Computed values

At the GGA-PBEsol level, VMo2 in I4/mmm shows an electrical resistivity at 300 K of 5 μΩ-cm.